At the DFT-r2SCAN level, NiCo3Mn4 [#139] shows an average interband contribution to Im(ε) in the 800–2500 nm range of 22.
At the DFT-r2SCAN level, CoNb [#63] shows an average interband contribution to Im(ε) in the 800–2500 nm range of 49.
At the DFT-r2SCAN level, Y2La2Si2O [#139] shows an average interband contribution to Im(ε) in the 800–2500 nm range of 18.
At the DFT-r2SCAN level, Zr2HfMgN [#123] shows an average interband contribution to Im(ε) in the 800–2500 nm range of 26.
At the DFT-r2SCAN level, Pt2NiTi [#123] shows an average interband contribution to Im(ε) in the 800–2500 nm range of 30.
At the DFT-r2SCAN level, Zr2ZnSb [P21/m] shows an average interband contribution to Im(ε) in the 800–2500 nm range of 23.
At the DFT-r2SCAN level, Sn2Ni2Y [#12] shows an average interband contribution to Im(ε) in the 800–2500 nm range of 24.
At the DFT-r2SCAN level, Au11CaGe [#12] shows an average interband contribution to Im(ε) in the 800–2500 nm range of 47.
At the DFT-r2SCAN level, AlCoMgLa2 [#123] shows an average interband contribution to Im(ε) in the 800–2500 nm range of 45.
At the r2SCAN+rVV10 level, NiCo3Te8 [R-3m] shows an average interband contribution to Im(ε) in the 800–2500 nm range of 23.
At the DFT-r2SCAN level, In2Pt3Sc2 [#12] shows an average interband contribution to Im(ε) in the 800–2500 nm range of 32.
According to DFT-r2SCAN, ordered Mg0.75Zn0.25Au [#123] has an average interband contribution to Im(ε) in the 800–2500 nm range of 30.
According to DFT-r2SCAN, Ca4Ni3C3N2 [#12] has an average interband contribution to Im(ε) in the 800–2500 nm range of 17.
At the DFT-r2SCAN level, Au5Ag5Cu2 [#12] shows an average interband contribution to Im(ε) in the 800–2500 nm range of 21.
According to r2SCAN+rVV10, WTa2Se6 [#12] has an average interband contribution to Im(ε) in the 800–2500 nm range of 9.4.
According to DFT-r2SCAN, Pt3NiSi4 [#11] has an average interband contribution to Im(ε) in the 800–2500 nm range of 18.